Computed values

derived from HSE06, and from the Bethe-Salpeter equation (on r2SCAN's bands, from G0W0's gap), with any spin-orbit correction predicts that rock-salt baria (#225) has a spin-orbit-corrected transition energy of the lowest dipole-allowed exciton of 3.62 eV.

derived from HSE06, and from the Bethe-Salpeter equation (on r2SCAN's bands, from G0W0's gap), with any spin-orbit correction gives Mg4Ta6O19 (#197) a spin-orbit-corrected transition energy of the lowest dipole-allowed exciton of 4.37 eV.